Calculated properties

At the HSE level, a defect pair of C incorporated on the N sublattice and Mg incorporated on the Al sublattice in w-AlN (charge +1, spin 1/2, about C1 symmetry, nucleus: Al with 4 N at 1.87 to 1.96 Å, 2.91 Å from the atom with the most spin) (remark: this charge is never the stable one; the isotropic part lacks core polarization) shows a ²⁷Al Fermi contact coupling A$_{iso}$ of 38.5 MHz and an axial part b of the aluminum-27 hyperfine interaction (A∥ = A$_{iso}$ + 2b) of 3.78 MHz.

According to PBEsol on HSE06 geometries, a defect pair of Hf incorporated on the Al sublattice and an Al vacancy defect in theta-Al$_2$O$_3$ in C2/m, No. 12 (charge 0, spin 1, on the Al site with 4 O at a mean 1.77 Å and the Al site with 4 O at a mean 1.77 Å, about Cs symmetry, nucleus: Al with 4 O at 1.74 to 1.79 Å, 1.79 Å from the atom with the most spin, mean of 2 alike) (remark: the ground state is unsure; the isotropic part lacks core polarization) has a ²⁷Al Fermi contact coupling A$_{iso}$ of -11.2 MHz and an axial part b of the aluminum-27 hyperfine interaction (A∥ = A$_{iso}$ + 2b) of 0.51 MHz.